First-principles data

PW91 predicts that the MgHf2O5(010) surface (space group Cmcm) (10.4 Å thick) has an E_vac − E_CBM of 3.65 eV.
GGA-PBE gives the ilmenite CdSnO3(0001) surface (10.0 Å thick) an E_vac − E_CBM of 4.65 eV.
HSE06@PBE predicts that the (11-20) surface of Ga2AlN3 (space group P3m1) (7.9 Å film) has an E_vac − E_CBM of 3.51 eV.
r²SCAN gives the ZnSnAsP(010) surface (space group Cc) (12.2 Å thick) an E_vac − E_CBM of 4.45 eV.
HSE06@PBE gives the GaAs(110) surface (14.2 Å thick) an E_vac − E_CBM of 3.95 eV. When it is measured, the electron affinity is 4.07 eV (single crystal, (110) face, photoelectric threshold minus gap).
GGA-PBE gives an ultrathin sheet of Sb2Te3 an E_vac − E_CBM of 4.36 eV.
GGA-PBE predicts that an ultrathin sheet of WMoSe4 (space group Pmmn) (3 layers thick) has an E_vac − E_CBM of 3.93 eV.
GGA-PBE gives a sheet of Hf2ZrSe2S3Te an E_vac − E_CBM of 4.98 eV.
GGA-PBE gives the (11-20) surface of Sr2F3Cl (space group R3m) (4.2 Å film) an E_vac − E_CBM of 1.65 eV.
LAK predicts that the NaCl(110) surface (7.9 Å thick) has an E_vac − E_CBM of 1.60 eV. Measurements on NaCl (Fm-3m) find an electron affinity of 0.5 eV (single crystal, from Ag vacuum threshold minus Ag contact barrier, internal photoemission threshold).
DFT-LDA gives the MgCdSe2(11-20) surface (space group P3m1) (10.7 Å thick) an E_vac − E_CBM of 4.24 eV.
GGA-PBEsol predicts that the Zn3STe2(010) surface (space group Cm) (12.6 Å thick) has an E_vac − E_CBM of 3.91 eV.
RPBE gives the SnSi3(100) surface (space group Pmma) (H-terminated 5.9 Å slab) an E_vac − E_CBM of 3.41 eV.
HSE06@PBE gives a sheet of WSSe (space group P3m1) (3 layers) (remark: doubtful) an E_vac − E_CBM of 3.63 eV.
GGA-PBEsol gives the ZnS(001) surface (space group P42/mnm) (11.4 Å thick) an E_vac − E_CBM of 3.62 eV. In the lab, ZnS (cubic, F-43m) shows an electron affinity of 3.9 eV (298 K).
GGA-PBE predicts that the HfO2(001) surface (space group Pbca) (5.1 Å thick) has an E_vac − E_CBM of 4.03 eV. When HfO2 (phase not stated) is measured, the electron affinity is 2.7 eV.
r2SCAN+SOC gives the α-Sn(001) surface (H-terminated 11.6 Å slab) an E_vac − E_CBM of 4.35 eV.
WC predicts that a sheet of CdTeMoO6 (space group P-421m) (1 layer) has an E_vac − E_CBM of 4.90 eV.
r²SCAN predicts that a sheet of Pb4SSe2Te (remark: doubtful) has an E_vac − E_CBM of 3.12 eV.
revTPSS gives the rutile GeO2(001) surface (4.3 Å thick) an E_vac − E_CBM of 6.00 eV.
DFT-LDA gives the (100) surface of rutile TiO2 (space group P42/mnm) (4.6 Å film) an E_vac − E_CBM of 5.10 eV. Experiment gives TiO2 (rutile, P42/mnm) an electron affinity of 3.9 eV (approximate).
r²SCAN gives a sheet of Ge2SSe (space group P21/m) (3 layers) an E_vac − E_CBM of 3.56 eV.
BLYP gives the InAlN2(110) surface (space group I-42d) (6.6 Å thick) an E_vac − E_CBM of 3.93 eV.
LAK predicts that an ultrathin sheet of 12R-PbI2 (space group R-3m) (2 layers thick) has an E_vac − E_CBM of 3.49 eV.
HSE gives the (11-20) surface of CdHgSe2 (space group P3m1) (8.8 Å film) an E_vac − E_CBM of 4.40 eV.
GGA-PBEsol predicts that the PdS2(010) surface (space group Pbca) (5.6 Å thick) has an E_vac − E_CBM of 4.90 eV.
HSE06@PBE predicts that the (100) surface of CsCNS (space group Pnma) (11.9 Å film) has an E_vac − E_CBM of 1.12 eV.
HSE06@PBE predicts that an ultrathin sheet of BiSbSeTe2 (space group Pm) (2 layers thick) (remark: doubtful) has an E_vac − E_CBM of 4.29 eV.
revPBE gives the Ga2AlNP2(100) surface (space group Imm2) (7.3 Å thick) an E_vac − E_CBM of 4.49 eV.
r²SCAN predicts that the Cd2SSe(100) surface (space group Pmn21) (8.4 Å thick) has an E_vac − E_CBM of 4.19 eV.
rSCAN predicts that the rock-salt SnTe(001) surface (space group Fm-3m) (9.4 Å thick) has an E_vac − E_CBM of 3.89 eV. Experiment gives SnTe (cubic, Fm-3m) an electron affinity of 4.5 eV (298 K).
GGA-PBE predicts that the wurtzite LiBr(10-10) surface (3.6 Å thick) has an E_vac − E_CBM of 1.89 eV.